Computed values

DFT-r2SCAN gives Si at the P position (next to 4 Ga) in Ga₃AlP₂As₂ (space group Pm) (1 in 8) a unit cell dimension a of 5.573 Å, a lattice constant b of 3.939 Å, a cell length c of 7.881 Å, an average distance from the dopant site to its 4 nearest neighbors of 2.380 Å and a lattice volume change on a per-atom basis of 0.540 %.

DFT-r2SCAN gives Ga substituting for Al in Sc4AlN3 (space group P63/mmc) (25% Ga) a unit cell dimension a of 3.196 Å, a cell length c of 24.77 Å, an average distance from the dopant site to its 12 nearest neighbors of 3.074 Å and a lattice volume change on a per-atom basis of -0.370 %.

DFT-HSE06 predicts that H at the O position (4-fold site) in Zr₃GeO₈ (space group Fmm2) (1 in 16) has a unit cell dimension a of 5.027 Å, a cell length c of 10.43 Å, an average distance from the dopant atom to the nearest neighboring atom of 1.782 Å and a lattice volume change on a per-atom basis of 0.714 %.

DFT-r2SCAN gives Zr4PdAu (space group P4/mmm) a unit cell dimension a of 3.308 Å, a cell length c of 11.28 Å, a mass per unit volume of 8.987 g/cc, a mean NN distance of 2.943 Å and an average bond length from Zr to its 13 closest atoms of 3.159 Å.